| formula | symmetry | method | K/μ | longitudinal sound velocity v$_{L}$ [km/s] | S-wave velocity V$_{S}$ [km/s] | average sound velocity [km/s] | Debye temperature T$_{D}$ [K] | minimum lattice thermal conductivity κ$_{min}$ [W/m-K] |
|---|---|---|---|---|---|---|---|---|
| saltonseaite (K3NaMnCl6) | R-3c | r2SCAN+U+rVV10 | 1.69 | 4.19 | 2.41 | 2.67 | 270 | 0.57 |